Computed values

In-substituted wurtzite GaN (16.7% cation-site substitution), no applied stress, one SQS realization with cell contents Ga₄₀In₈N₄₈, uniformly poled (one domain) by HSE06 (remark: the same calculation in r2SCAN+rVV10 missed its lab check) → piezoelectric strain coefficient d33 3.2 pm/V, piezoelectric strain coefficient d31 -1.7 pm/V, piezoelectric strain coefficient d15 -3.5 pm/V, effective piezoelectric coefficient d33,f of a clamped film along c 2.35 pm/V
hexagonal wurtzite Al₀.₆₇Sc₀.₃₃N with a cation-site Ti fraction of 4.17% and an anion-site C fraction of 4.17%, no applied stress, one SQS realization with cell contents Al₃₀Sc₁₆Ti₂C₂N₄₆, uniformly poled (one domain) by r2SCAN+rVV10 (remark: this method missed its lab check) → piezoelectric strain coefficient d33 25.8 pm/V, piezoelectric strain coefficient d31 -9.0 pm/V, piezoelectric strain coefficient d15 -2.0 pm/V, effective piezoelectric coefficient d33,f of a clamped film along c 13.60 pm/V